First-principles data

compound	symmetry	system	functional	remark	result
4H-SiC	P6_3mc, No. 186	Os dopant on a Si site, 4H polytype, charge -1, spin 1/2, on the hexagonal site of Si, about Cs symmetry, nucleus: Si with 4 C at 1.85 to 1.90 Å, 3.09 Å from the atom with the most spin, mean of 2 alike	DD-PBE0 on HSE06 geometries	-	net spin on the atom (in its Voronoi cell) 0.044 electrons
monoclinic HfO2	P21/c	Os on Hf's site, charge 0, spin 1, about C1 symmetry, nucleus: Hf with 7 O at 2.04 to 2.22 Å, 3.17 Å from the atom with the most spin	DD-PBE0 on HSE06 geometries	-	net spin on the atom (in its Voronoi cell) 0.002 electrons
zinc-blende GaAs	-	N-S pair (N_As–S_As), charge 0, spin 1/2, about Cs symmetry, nucleus: Ga with 4 As at 2.45 to 2.47 Å, 4.36 Å from the atom with the most spin, mean of 2 alike	DD-PBE0 on HSE06 geometries	this charge is never the stable one; probably depends on the cell's size	net spin on the atom (in its Voronoi cell) 0.015 electrons
ordered Hf0.5Zr0.5O2	Pc, No. 7	Sc-Sc pair (Sc_Hf–Sc_Hf), polar orthorhombic phase, Hf and Zr in alternate (001) planes, charge -1, spin 1/2, about C1 symmetry, nucleus: Sc with 7 O at 2.11 to 2.31 Å, part of the defect, 2.15 Å from the atom with the most spin	r2SCAN on HSE06 geometries	this charge is never the stable one	net spin on the atom (in its Voronoi cell) -0.013 electrons
zinc-blende GaP	F-43m	Si on Ga's site next to a vacancy of P, charge +1, spin 1/2, about Cs symmetry, nucleus: Ga with 4 P at 2.35 to 2.39 Å, 3.9 Å from the atom with the most spin	HSE06 hybrid DFT	this charge is never the stable one	net spin on the atom (in its Voronoi cell) 0.019 electrons; net s spin on the atom (in its PAW sphere) 0.004 electrons; net p spin on the atom (in its PAW sphere) 0.013 electrons; net d spin on the atom (in its PAW sphere) 0.003 electrons
β-Si3N4	P63/m	Se on N's site, charge -2, spin 1/2, on the N site with 3 Si at a mean 1.74 Å, about C1 symmetry, nucleus: Si with 3 N at 1.78 to 1.85 Å and 1 Si at 2.45 Å, 3.03 Å from the atom with the most spin	PBEsol on HSE06 geometries	this charge is never the stable one	net spin on the atom (in its Voronoi cell) 0.094 electrons
diamond cubic Si	Fd-3m	Pt on Si's site next to interstitial Li, charge -1, spin 1, about Cs symmetry, nucleus: Si with 4 Si at 2.35 to 2.36 Å, 3.82 Å from the atom with the most spin, mean of 2 alike	DD-PBE0 on HSE06 geometries	the ground state is unsure; sensitive to the k-mesh	net spin on the atom (in its Voronoi cell) 0.040 electrons
hexagonal La2O3	P-3m1	Hf on La's site next to a vacancy of O, charge 0, spin 1/2, on the O site with 4 La at a mean 2.39 Å, about Cs symmetry, nucleus: La with 6 O at 2.34 to 2.76 Å, 3.86 Å from the atom with the most spin	r2SCAN on HSE06 geometries	this charge is never the stable one	net spin on the atom (in its Voronoi cell) 0.121 electrons
wurtzite AlN	-	Si-Zr pair (Si_Al–Zr_Al), charge 0, spin 1, about C1 symmetry, nucleus: Si with 4 N at 1.71 to 1.79 Å, part of the defect, 3.2 Å from the atom with the most spin	HSE06 hybrid DFT	-	net spin on the atom (in its Voronoi cell) 0.026 electrons; net s spin on the atom (in its PAW sphere) 0.005 electrons; net p spin on the atom (in its PAW sphere) 0.008 electrons; net d spin on the atom (in its PAW sphere) 0.003 electrons
monoclinic ZrO2	P2_1/c, No. 14	Tc dopant on a Zr site, charge -3, spin 1, about C1 symmetry, nucleus: Zr with 7 O at 2.13 to 2.30 Å and 1 Tc at 2.71 Å, 2.71 Å from the atom with the most spin	HSE06 hybrid DFT	this charge is never the stable one; the ground state is unsure	net spin on the atom (in its Voronoi cell) -0.090 electrons; net s spin on the atom (in its PAW sphere) -0.009 electrons; net p spin on the atom (in its PAW sphere) -0.001 electrons; net d spin on the atom (in its PAW sphere) -0.066 electrons